Simulation summary

In$_{4}$AsN$_{3}$ [P$\bar{4}$3m, No. 215], -1.5% [001] uniaxial strain; GFN1-xTB (tight binding); volume per atom 19.4 Å3/atom